DFT results

[HSE06] interstitial O2 molecule in a-InGaO with In:Ga = 3:1 (remark: a learned potential made the glass; not checked against measurements, and a related check on crystals missed): standard deviation over sites beside voids of the effective correlation energy U = 0.38 eV
[HSE06] interstitial O2 molecule in a-GaZnO with Ga:Zn = 2:1 (remark: a learned potential made the glass; not checked against measurements, and a related check on crystals missed): standard deviation over sites beside voids of the effective correlation energy U = 0.46 eV
[DD-PBE0] interstitial O2 molecule in 2:1:2 amorphous In-Ga-Zn oxide (ratio In:Ga:Zn) (remark: a learned potential made the glass; not checked against measurements, and a related check on crystals missed): standard deviation over sites beside voids of the effective correlation energy U = 0.42 eV